CuCrO4 (space group C2/c, monoclinic) was studied in r2SCAN+U, where its maximum local moment m_max equals 0.61 Bohr magnetons, its saturation magnetisation μ_0M_s equals 0.00 T and its lowest energy among non-FM spin configurations, referenced to FM equals -0.6 meV per magnetic atom.